Task: estimate the PBEsol on r2SCAN geometries result for Ga on B's site at the intrinsic stacking fault on (111) in BN (F-43m) (charge 0) (remark: not checked against measurements).
Answer: segregation energy (on the site nearest the fault plane, negative if bound) -0.291 eV

Task: estimate the r2SCAN+rVV10 on rescaled rev-vdW-DF2 geometries result for Ga_Si in δ-Ni2Si(100) (Ni termination, depth 3.1 Å) (b < a < c setting) (remark: the same calculation in rev-vdW-DF2 missed its lab check on pure metals).
Answer: segregation energy (from the like site 3.5 Å deep, negative if this site is favored) 0.06 eV

Q: What does r2SCAN give for Ga replacing Zr at the I2 fault, (0001) plane, in zirconium (Zr) (P63/mmc) (remark: not checked against measurements)?
A: The segregation energy (on the site nearest the fault plane, negative if bound) is -0.258 eV.

Q: What does r2SCAN give for osmium on a copper site at a coherent twin boundary (CTB) on (111) in copper (Cu) (Fm-3m) (remark: not checked against measurements)?
A: The segregation energy (on the site nearest the fault plane, negative if bound) is 0.034 eV and the segregation energy (on the lowest site near the fault, negative if bound) is -0.016 eV.

Q: What does r2SCAN (VASP) give for interstitial Ar at the intrinsic stacking fault on (111) in Si (Fd-3m) (charge 0) (remark: not checked against measurements)?
A: The segregation energy (on the lowest site in the fault, negative if bound) is -1.720 eV.

Task: estimate the PBEsol on r2SCAN geometries result for Ta on Al's site at the top of the slip by [001] on (110) in RuAl (Pm-3m) (remark: not checked against measurements; the reference site may not be converged; the straight path's top, though a path that relaxes sideways is lower).
Answer: segregation energy (on the site nearest the fault plane, negative if bound) 0.723 eV and segregation energy (on the lowest site near the fault, negative if bound) 0.000 eV

Q: What does r2SCAN+rVV10 on rescaled rev-vdW-DF2 geometries give for substitutional B at the Ti site 0.6 Å below the Si/Ti-terminated C54-TiSi2(131) surface (unit cell with a < b < c, B leaves the site during geometry optimization) (remark: the same calculation in rev-vdW-DF2 missed its lab check on pure metals; metastable, as a structure with a displaced host atom lies over 1 eV lower; reference state: metastable, as the impurity lies lower away from the site)?
A: The segregation energy (from the like site 4.6 Å deep, negative if this site is favored) is -0.99 eV.

Q: What does r2SCAN give for B on Ga's site at the intrinsic stacking fault on (111) in GaN (F-43m) (charge 0) (remark: not checked against measurements)?
A: The segregation energy (on the site nearest the fault plane, negative if bound) is 0.009 eV, the segregation energy (on the lowest site near the fault, negative if bound) is -0.003 eV and the change in the fault energy per 1% of sites (estimated for a dilute random solution) is 1.0 mJ/m².

Task: estimate the RPBE on r2SCAN geometries result for In on Ta's site at the coherent twin boundary on (112) in Ta (Im-3m) (after sliding sideways from the ideal structure) (remark: not checked against measurements).
Answer: segregation energy (on the site nearest the fault plane, negative if bound) -0.034 eV

Task: estimate the HSE06 on r2SCAN geometries result for Sc on Zn's site at the I1 stacking fault on (0001) in ZnO (P63mc) (charge +1) (remark: not checked against measurements).
Answer: segregation energy (on the site nearest the fault plane, negative if bound, from the side of the polar fault on which the guest's energy is lower) 0.016 eV and segregation energy (on the lowest site near the fault, negative if bound, from the side of the polar fault on which the guest's energy is lower) -0.003 eV

Task: estimate the r2SCAN (VASP) result for interstitial Ni at the extrinsic stacking fault on (111) in Ge (Fd-3m) (charge 0) (remark: not checked against measurements).
Answer: segregation energy (on the lowest site in or beside the fault, negative if bound) -0.160 eV

Q: What does r2SCAN give for vanadium on the iridium sublattice at the γus configuration for (111) slip by 1/6[11-2] in iridium (Ir) (Fm-3m) (remark: not checked against measurements)?
A: The segregation energy (on the site nearest the fault plane, negative if bound) is 0.098 eV, the segregation energy (on the lowest site near the fault, negative if bound) is -0.163 eV and the change in the fault energy per 1% of sites (estimated for a dilute random solution) is -2.3 mJ/m².

Task: estimate the rev-vdW-DF2 result for Cu in place of one Si atom in the top plane of the Mo/Si-terminated tetragonal MoSi2(110) surface (remark: this method missed its lab check on pure metals; reference state: run without spin, though it may be magnetic).
Answer: segregation energy (from the like site 4.5 Å deep, negative if this site is favored) -1.23 eV

Task: estimate the BEEF-vdW on rescaled rev-vdW-DF2 geometries result for S in place of one Ir atom 0.8 Å below the Si-terminated IrSi(011) surface (axes b < a < c, S relaxes off the site) (remark: the same calculation in rev-vdW-DF2 missed its lab check on pure metals; reference state: a whole plane shifted sideways, so it may depend on the slab's size).
Answer: segregation energy (from the like site 3.5 Å deep, negative if this site is favored) -1.67 eV

Q: What does r2SCAN (VASP) give for Hf_Si at the (0001) double Shockley stacking fault (2SSF) of type (6,2) in carborundum (SiC) (P63mc) (4H polytype, Zhdanov notation read towards the Si face, charge state 0) (remark: not checked against measurements)?
A: The segregation energy (on the site nearest the fault plane, negative if bound, from the bulk's cubic site) is 0.201 eV and the segregation energy (on the lowest site near the fault, negative if bound, from the bulk's cubic site) is 0.194 eV.

Q: What does RPBE on r2SCAN geometries give for Cr on Rh's site at the antiphase boundary on (110) in RhAl (Pm-3m) (with a shift of 1/2[1-11], after sliding sideways from the ideal structure) (remark: not checked against measurements)?
A: The segregation energy (on the site nearest the fault plane, negative if bound) is -0.196 eV.